Simulation summary

| crystal | case | method | remark | shortest Hf–N bond [Å] | largest bonded Hf–N distance [Å] | shortest Hf–H bond [Å] | largest bonded Hf–H distance [Å] | shortest Hf–Ge bond length to the surface [Å] | longest Hf–Ge bond length to the surface [Å] |
|---|---|---|---|---|---|---|---|---|---|
| bare (100)-oriented germanium surface with asymmetric dimers in a primitive (2×2) pattern | Hf atom (in C6H18HfN3; bonded to 2 N and 2 H, and to 2 Ge of the surface) of the adsorbed product of the step Hf(NMe2)3* → Hf(NMe2)2* + NMe2* (earlier: Hf(NMe2)4 dissociates at its bond to NMe2), at a coverage of 0.78/nm² | r2SCAN+rVV10 | the product may have lower forms | 2.00 | 2.09 | 2.16 | 2.21 | 2.64 | 2.77 |